Simulation summary

HSE06 run on monoclinic HfO2 in P21/c, Ba on Hf's site next to interstitial Li (remark: some electrons of Li_i(-1) may be the host's own) finished: binding energy (positive if they attract) (Fermi level at the conduction band's bottom) = 0.18 eV
r²SCAN run on α-quartz silicon(IV) oxide in P3221, trigonal, substitutional F on the O site next to substitutional Mg on the Si site (remark: the host may rearrange around F_O–Mg_Si(+1); the host may rearrange around Mg_Si(0)) finished: binding energy (positive if they attract) (F_O(+1) + Mg_Si(0) → F_O–Mg_Si(+1)) = 1.98 eV